Calculated properties

Q: What does r²SCAN+D3(BJ) give for Hf4SnSe9Te (Cm)?
A: The enthalpy of formation is -1.25 eV atom⁻¹.

Q: What does r²SCAN give for a neutral vacant Se site in CaCu₂Bi₂O₄Se₂ (I4/mmm) (supercell size: 33 atoms)?
A: The DOS near E_F (about ±0.4 eV) is 0.470 states/eV per atom.

Q: What does SevenNet-0 (machine-learned potential) give for the (10-10) surface of SrSn2Se3 (P-3m1) (3.7 Å film)?
A: The surface formation energy is 0.31 J m⁻².

Task: estimate the PET-OMAD-S+D3(BJ) (machine-learned potential) result for a two-dimensional structure of HfPt₂S₆ (R3̄) (N = 2 layers).
Answer: cleaving energy 0.72 J m⁻²

Q: What does r²SCAN+rVV10 give for Zr5Pb3As (P63/mcm)?
A: The DOS near E_F (about ±0.4 eV) is 0.473 states/eV per atom.

Task: estimate the MACE-MPA-0 (machine-learned potential) result for Cu7Zn2 (P-62m).
Answer: bulk elastic modulus 121 GPa

Q: What does r²SCAN give for Cs substituting for Ba in BaPd₅ (P6/mmm) (1/6 substitution)?
A: The DOS near E_F (about ±0.4 eV) is 0.871 states/eV per atom.

Q: What does PET-OMat-S (machine-learned potential) give for ordered CdS₀.₇₅Se₀.₂₅ (Cm)?
A: The V/N is 27.1 Å3/atom.

Q: What does r²SCAN give for a neutral vacant Sn site (next to 5 Ni and 1 Sn) in Ni₇Sn₈ (P2/m) (supercell size: 30 atoms)?
A: The average outward displacement of the defect's nearest neighbors is 0.088 Å and the maximum host-atom displacement is 0.221 Å.

Task: estimate the r²SCAN result for Sr2Pd2Zn3 (C2/m).
Answer: shortest interatomic distance 2.576 Å

Task: estimate the PBEsol result for the (110) surface plane of TiIrZn₂ (F4̄3m) (slab thickness = 10.8 Å) (remark: doubtful: the cell's symmetry or starting geometry may have kept it from a lower structure).
Answer: WF 4.49 eV

Task: estimate the HSEsol result for a two-dimensional structure of H₄Al₂Si₂O₉ (P1) (1L).
Answer: calculated energy band gap 5.76 eV

Task: estimate the r²SCAN result for Al substituting for Si in a sheet of InSiTe3 (1 in 6).
Answer: a 7.115 Å, out-of-plane distance between the outermost atoms 3.861 Å, average nearest-neighbor distance at the 4-coordinate dopant site 2.546 Å and change in the in-plane area per atom -0.114 %

Task: estimate the HSE06 result for Mg substituting for In in InFeB2O6 (R-3) (1 in 7) (remark: not the ground state; doubtful: it includes the strain energy of another functional's geometry).
Answer: energy of substitution 0.31 eV

Task: estimate the PBEsol result for the (100) surface plane of CaMgSi₂P₄ (I4̄) (slab thickness = 12.6 Å).
Answer: surface formation energy 0.81 J m⁻²

Task: estimate the PBEsol result for Zn substituting for W in CaWO₄ (calcium tungstate) (C2/c) (1/4 substitution).
Answer: energy of substitution 11.77 eV